{"formula": "FeIr7", "sg": "P4/mmm", "xc": "DFT-r2SCAN", "modulus of rigidity [GPa]": 203, "elastic modulus (E) [GPa]": 508}